Computed values

At the DFT-PBEsol level, HfZr3N4 (Pm-3m) shows a formation energy of -2.0 eV per atom. According to rSCAN, hexagonal KZnP (P6₃/mmc) (remark: doubtful: it includes the strain energy of another functional's geometry) has a formation energy of -0.6 eV per atom. At the DFT (LDA) level, cubic Mg₃PbSe₄ (P4̄3m) shows a formation energy of -0.9 eV per atom. At the DFT (LDA) level, tetragonal NiCuAl₂ (P4/mmm) shows a formation energy of -0.5 eV per atom. According to rev-vdW-DF2, cubic ZrPdSi (F4̄3m) has a formation energy of -0.8 eV per atom. At the DFT-PBEsol level, rhombohedral TiAl₂B₆ (R3̄m) shows a formation energy of -0.4 eV per atom. According to DFT-PBE, rhombohedral BaSr₂Al₃Ge₃H₃ (R3) (remark: doubtful: it includes the strain energy of another functional's geometry) has a formation energy of -0.5 eV per atom. According to LAK, tetragonal AgAuI₂ (I4/mcm) (remark: doubtful: it includes the strain energy of another functional's geometry) has a formation energy of -0.1 eV per atom.